Calculated properties

vdW-DF gives In2F3 (C2/m) (+1.5% biaxial strain in the (001) plane, other dimensions held) a calculated bandgap energy of 1.50 eV.
MACE-MPA-0 (machine-learned potential) gives Be<sub>4</sub>RuGe (F-43m) a cell volume per atom of 9.5 Å^3/atom.